Simulation summary

hexagonal LiB (#194) by MACE-MPA-0 (machine-learned potential) → V/N 10.8 Å^3/atom
monoclinic GeH$_2$Cl$_2$ (#12) by MS0 → conduction-band effective mass 0.56 m0
Na2TaNbO6 (R3) by GW (G₀W₀@r2SCAN) → theoretical min. direct gap 4.369 eV
Sc5CN4 (I4/m) by WC (remark: doubtful: it includes the strain energy of another functional's geometry) → ΔH$_f$ -1.91 eV per atom